With r2SCAN+rVV10 with HSE06 band edges, we obtain for a Li$_{\mathrm{Ca}}$ center in Ca$_{2}$SiSe$_{4}$ (Pnma) (4c site (0.23, 0.25, 0.48)) (remark: further charges may be stable) an unpaired electron number in the q = 0 state of 1 and an unpaired electron number in the q = -1 state of 0.00. With DFT-r2SCAN, we obtain for tetragonal lanthanum oxychloride (103) (P4/nmm) (top layer Cl, then LaO, from the bulk band edges) an ionization potential of 6.41 eV. Calculations on Ta$_{2}$NbC$_{3}$ (Immm) with DFT-r2SCAN yield a shortest Ta–C distance of 2.22 Å and a shortest Nb–C distance of 2.23 Å. With r2SCAN+rVV10, we obtain for C$_{11}$H$_{18}$CdO$_{10}$ (101) (P$\bar{1}$) (top layer H (out of H$_{3}$O), then H$_{2}$O (out of H$_{3}$O) and O) a directionally averaged tensile surface stress of 0.0 N/m.